First-principles data

Task: estimate the r2SCAN result for SrHfB₂O₆ [R3̄, No. 148].
Answer: magnetic moment 0.00 μB per atom